[rev-vdW-DF2] Q³ α-cristobalite SiO₂(101) surface (4.9 SiOH nm⁻²), band of the Si-O stretch of O bonded to two Si (mixed with the O-Si stretch of SiH3 bonded to O; one mode per cell) at the reacting site after the step O-H* + SiH3(NiPr2) → O-SiH3* + HNiPr2, simulation cell of 1.6 nm² (remark: not checked against measurements; the product may have lower forms): out-of-plane IR intensity per cell = 200 km/mol
[DFT-PBEsol] hydrogen-covered 2×1 silicon (001) surface, band of the bend of SiH bonded to three Si (2 modes per cell) at the reacting site before the step BH3(g) + H* → BH2* + H2(g) (at a surface Ge atom next to Si), simulation cell of 2.4 nm² (remark: not checked against measurements): out-of-plane IR intensity per cell = 0.2 km/mol